DFT results

In the lab, the (100) surface of MgO (Fm-3m) shows an ionisation energy of 6.7 eV (rock-salt, (100) face). In the lab, MgO (Fm-3m) shows an electron affinity of 1 eV. Calculations on MgO(100) surface [Fm-3m, No. 225] (against: Si) with r²SCAN+rVV10 yield a semilocal ionisation potential IP = E_vac − EV of 5.46 eV and a semi-local DFT electron affinity (EA) of -0.31 eV.
Calculations on Ba2CdO3(110) surface [Immm, No. 71] with r²SCAN+rVV10 (remark: about 0.6 eV less on a face of like energy; the crystal distorts in a learned potential) yield a semilocal ionisation potential IP = E_vac − EV of 3.65 eV and a semi-local DFT electron affinity (EA) of 2.66 eV.
Calculations on Cs2Rb6K6Si4Te3F24(0001) surface [R-3m, No. 166] with DFT-r2SCAN yield a semilocal ionisation potential IP = E_vac − EV of 2.67 eV and a semi-local DFT electron affinity (EA) of 0.07 eV.
Calculations on Rb2CaHfO4(100) surface [P2/c, No. 13] with r²SCAN+rVV10 yield a semilocal ionisation potential IP = E_vac − EV of 1.39 eV and a semi-local DFT electron affinity (EA) of -2.78 eV.
With r²SCAN+rVV10, we obtain for the (01-12) surface of CuInF6 [R-3] a semilocal ionisation potential IP = E_vac − EV of 10.56 eV and a semi-local DFT electron affinity (EA) of 8.44 eV.
Calculations on the (100) surface of TiSi6(BH4)4F24 [C2] with r²SCAN+rVV10 yield a semilocal ionisation potential IP = E_vac − EV of 7.82 eV and a semi-local DFT electron affinity (EA) of 4.12 eV.
With r²SCAN+rVV10, we obtain for ScVO4(001) surface [C2/m, No. 12] (atoms: as cut) a semilocal ionisation potential IP = E_vac − EV of 6.81 eV and a semi-local DFT electron affinity (EA) of 4.26 eV.
Calculations on BaCaCuGaO3Se(001) surface [P4/nmm, No. 129] with r²SCAN+rVV10 yield a semilocal ionisation potential IP = E_vac − EV of 1.48 eV and a semi-local DFT electron affinity (EA) of 0.35 eV.
Calculations on LaTmP2S2(001) surface [Pnma, No. 62] (against: TiO2) with r²SCAN+rVV10 (remark: 4f levels left out) yield a semilocal ionisation potential IP = E_vac − EV of 5.35 eV and a semi-local DFT electron affinity (EA) of 4.87 eV.
Calculations on Tm2ZrS5(001) surface [Pnma, No. 62] (against: TiO2) with r²SCAN+rVV10 (remark: 4f levels left out) yield a semilocal ionisation potential IP = E_vac − EV of 6.34 eV and a semi-local DFT electron affinity (EA) of 4.76 eV.
Calculations on InBrCl2(110) surface [C2/c, No. 15] with r²SCAN+rVV10 yield a semilocal ionisation potential IP = E_vac − EV of 8.14 eV and a semi-local DFT electron affinity (EA) of 4.61 eV.
Calculations on GdLuGaAlO6(-112) surface [P-1, No. 2] (against: GaN) with DFT-r2SCAN (remark: about 0.3 eV less on a face of like energy) yield a semilocal ionisation potential IP = E_vac − EV of 7.26 eV and a semi-local DFT electron affinity (EA) of 2.07 eV.
Experimentally, AlN (P63mc) has an ionisation energy of 9.5 eV (air-exposed epitaxial film, unchanged after sputter and anneal, synchrotron ARUPS). Experimentally, AlN (wurtzite, P63mc) has an electron affinity of 1.9 eV (298 K). With r²SCAN+rVV10, we obtain for rock-salt AlN(100) surface (atoms: as cut, against: Si) a semilocal ionisation potential IP = E_vac − EV of 4.26 eV and a semi-local DFT electron affinity (EA) of -1.32 eV.
Calculations on Sr3ONF(001) surface [Pnma, No. 62] with DFT-r2SCAN yield a semilocal ionisation potential IP = E_vac − EV of 2.71 eV and a semi-local DFT electron affinity (EA) of 0.47 eV.
With r²SCAN+rVV10, we obtain for RbKBa4SbAsO2(121) surface [Pmma, No. 51] (remark: about 0.8 eV more on a face of like energy) a semilocal ionisation potential IP = E_vac − EV of 1.75 eV and a semi-local DFT electron affinity (EA) of 1.05 eV.
With r²SCAN+rVV10, we obtain for SiAsS(001) surface [Pnna, No. 52] (against: water) a semilocal ionisation potential IP = E_vac − EV of 5.95 eV and a semi-local DFT electron affinity (EA) of 3.62 eV.